formula	space group	case	measured	theory	remark	electron band mass [mₑ]
ordered WS0.75Se1.25	P3m1	+1.5% uniaxial strain along [0001]	-	rev-vdW-DF2	doubtful	0.44
ordered GaTe0.25Se0.75	P3m1	-	-	LDA	-	0.08
ordered Hf0.5Zr0.5GeO4	C2/m	+1.5% uniaxial strain along [010]	-	AM05	-	0.32
PbCu2O2	C2/c	+4.5% shear strain between [100] and [010]	-	PBE	-	0.44
Sc4InN5	C2/m	-	-	PBE	-	0.42
Ba3HfTi2O9	P4/mmm	at 15 GPa	-	r2SCAN	-	0.66
TiO2-II	Pbcn	-	TiO2 (anatase, I41/amd): electron mass 1 m_e (smallest effective mass, slightly oxygen-deficient)	PBEsol	doubtful	1.95
VF2	P42/mnm	-	-	WC	-	0.59
SnTi2SrO6	P4/mmm	-	-	PBEsol	doubtful	0.59
10H-ZnS	-	-	ZnS (hexagonal (C6v)): electron mass 0.28 m_e (single crystal)	LDA	-	0.15
Ge3Si13	Cm	+1.6% biaxial strain in the (001) plane, other dimensions held	-	GFN1-xTB (tight binding)	doubtful	0.34
WSeS	P-3m1	+2.4% uniaxial strain along [1-100]	-	r2SCAN	-	0.43
PbSiCl6	C2	-	-	RPBE+D3	doubtful	1.91
Zn3V2O8	Cmce	-	-	r2SCAN	doubtful	3.16
PbGe3Se4	Pm	-	-	optB88-vdW	doubtful	0.65
SrCa2F6	I4/mmm	-1% biaxial strain in the (001) plane	-	r2SCAN+D3(BJ)	-	0.61